When Li$_{4}$Sr$_{3}$Sn$_{2}$N$_{6}$ in C2/m is calculated with PBEsol, the mean electronic relative permittivity is 6.100 and the long-wavelength refractive index (mean over directions) is 2.470.
We ran AM05 on Sc2HfO5 in C2/c and found that its mean electronic relative permittivity is 4.615 and its long-wavelength refractive index (mean over directions) is 2.148.
We ran PBEsol on BaSiTe$_{3}$ in C2/m (remark: doubtful) and found that its mean electronic relative permittivity is 9.992 and its long-wavelength refractive index (mean over directions) is 3.161.
When SnGeC2 in Cmmm is calculated with SOGGA11, the mean electronic relative permittivity is 8.749 and the long-wavelength refractive index (mean over directions) is 2.958.